Computed values

[DD-r2SCAN + one-dimensional multiphonon theory with HSE06 coupling] wurtzite GaN, germanium atom occupying a gallium lattice site neighboring a fluorine atom occupying a nitrogen lattice site, spin state with total moment 1 μB for defect charge +2 and 0 μB for defect charge +1 (remark: one charge is never the lowest (negative U); the pair isn't bound at some charges; from an extrapolated curve; such values missed their lab check badly, and real capture can be far faster): electron trapping cross-section at 300 K, direct multiphonon mechanism, trap charge +2 before capture = 1.9e-15 cm²